Computed values

1. Zn2SiS4 (I-4): DFT (PBE) ΔH_f -0.72 eV atom⁻¹
2. YCuSn (P3m1, no. 156): r2SCAN meta-GGA ΔH_f -0.62 eV atom⁻¹
3. CsTlBa2I6 (R3, no. 146): DFT (PBE) ΔH_f -1.54 eV atom⁻¹
4. Co2TcO4 (Imma, no. 74): r2SCAN+U ΔH_f -1.48 eV atom⁻¹
5. TiNiPd2 (P4/mmm): r2SCAN meta-GGA ΔH_f -0.54 eV atom⁻¹
6. Mn2Cr(PO4)2 (P21/c): r2SCAN+U ΔH_f -2.38 eV atom⁻¹
7. Na2La2O2Br5 (C2/m, no. 12): r2SCAN meta-GGA ΔH_f -2.44 eV atom⁻¹
8. hafnium(IV) oxide (P6_3/mmc, no. 194): DFT (PBE) ΔH_f -2.83 eV atom⁻¹ [lab value: HfO2 (monoclinic, P21/c): formation enthalpy -1144.7 kJ/mol, or -3.9547 eV/atom (298 K)]